Calculated properties

At the HSE level, BaNiC2 in P4/nmm shows a theoretical minimum vertical gap between the valence and conduction bands of 0.88 eV.